Calculated properties

r²SCAN with semicore states predicts that an O atom (bonded to 2 In and 1 Ga at 1.80 to 2.14 Å) in amorphous InGaZnO4 (cooled at 270 K/ps) (defect-free, quenched sample 4) (remark: such values missed their lab check; a learned potential made the glass) has a ¹⁷O QCC (C_Q) of 5.60 MHz. r²SCAN+rVV10 predicts that Ce-substituted Pca2₁ Hf₀.₅Zr₀.₅O₂, 6.25% of cation sites ((001) thin film, in-plane biaxial strain -2%, one Hf₁₅Zr₁₅Ce₂O₆₄ quasirandom supercell, homogeneous ferroelectric switching along the polar/spacer layer-exchange path) (remark: this method missed its lab check; real films switch at far lower fields) has an intrinsic coercive field from max. dE/dP along the path, forward switching of 13.2 MV/cm and an intrinsic coercive field from max. dE/dP along the path, backward switching of 13.0 MV/cm. harmonic transition-state theory on RPBE//rev-vdW-DF2 predicts that the reaction Ta((CH3)3CN)(N(CH3)2)3(NH)* → Ta((CH3)3CN)(HN(CH3)2)(N(CH3)2)2N* on N-terminated ε-TaN(10-11) has a log10 of the forward rate constant in s⁻¹ at 200 °C of -1.3, a log10 of the forward rate constant in s⁻¹ at 300 °C of 1.1, a log10 of the forward rate constant in s⁻¹ at 400 °C of 2.7 and a lg(k_rev/s⁻¹) at 300 °C of 0.5. LC-ωPBE-D3(BJ)/SMD//B3LYP-D4 gives the reaction in water of the H₂F₃⁻ anion with the silicon nitride model compound Si(OH)₃-N(SiH₃)₂ to break the Si–N bond (1 M etchant, 3 more waters treated explicitly, associative channel) (remark: this method missed its lab check) a Gibbs free energy of association of the separated reactants into the reactant complex at 25 °C of 15.4 kJ mol⁻¹, a Gibbs free energy change at 25 °C from the separated reactants to transition state 1 (Si-F bond-forming step) of 57.4 kJ mol⁻¹, a free energy of intermediate 1 (adduct) at 25 °C with respect to the separated reactants of 46.9 kJ mol⁻¹, a free energy of the hydrogen-transfer transition state TS2 with respect to the isolated reactants at 25 °C of 59.3 kJ mol⁻¹, a free energy of intermediate 2 (an adduct) with respect to the isolated reactants at 25 °C of 21.5 kJ mol⁻¹ and a TS3 free energy vs. free reactants (Si-N bond rupture, 25 °C) of 24.8 kJ mol⁻¹. HSE06 (partly with r²SCAN force constants) + T-matrix and Boltzmann transport gives a P-on-Ga substitution in ZB gallium arsenide (N_defect = 1E+20 cm-3, zero defect charge) (remark: the same calculation in r2SCAN missed its lab check; from a small supercell, whose images affect the defect strongly; the force constants are rough) an average rate of phonon scattering by defects at 0.5 THz from bond-stiffness changes alone of 1.3 ns⁻¹, an average rate of phonon scattering by defects at 1 THz from bond-stiffness changes alone of 65 ns⁻¹, an average rate of phonon scattering by defects at 1.5 THz from bond-stiffness changes alone of 290 ns⁻¹, an average rate of phonon scattering by defects at 2 THz from bond-stiffness changes alone of 110 ns⁻¹, an average rate of phonon scattering by defects at 3 THz from bond-stiffness changes alone of 46 ns⁻¹ and an average rate of phonon scattering by defects at 4 THz from bond-stiffness changes alone of 28 ns⁻¹. PBE0-D3(BJ)/SMD//B3LYP-D4 gives aq. Cl₂ oxidation of Ge(SiH₃)(OH)₂-SiH₃ (Ge-Si bond, SiGe cluster model) (one-step oxidation pathway at c_etchant = 1 M, model with 3 additional explicit H₂O) (remark: this method missed its lab check) a Gibbs free energy of association of the separated reactants into the reactant complex at 25 °C of 13.4 kJ mol⁻¹, a ΔG(separated reactants → TS, 25 °C) for concerted formation of Ge–Cl and Si–Cl and cleavage of Ge–Si and Cl–Cl of 55.4 kJ mol⁻¹ and a G(product complex) − G(separated reactants) at 25 °C of -348.3 kJ mol⁻¹. harmonic transition-state theory on optB88-vdW//rev-vdW-DF2 gives the reaction RuO(dmbd)* → Ru(dmbd)* + O* on Ru(10-11) (dmbd: 2,3-dimethylbutadiene) (remark: the same calculation in rev-vdW-DF2 missed its lab check on barriers; the barrier may be far too high, as the path may not begin at the reactant's lowest pose) a log10 of the forward rate constant in s⁻¹ at 200 °C of 10.3, a log10 of the forward rate constant in s⁻¹ at 300 °C of 10.9, a log10 of the forward rate constant in s⁻¹ at 400 °C of 11.3 and a log10 of the reverse rate constant in s⁻¹ at 300 °C, per site at unit coverages of 8.1. r²SCAN + T-matrix gives C at an interstitial site in diamond cubic silicon [Fd3̄m, #227] (q = +1, 1 unpaired spin) (remark: not checked against measurements; leaves out scattering by the defect's spin or reorientation) a resonance frequency for phonon scattering of 2.6 THz.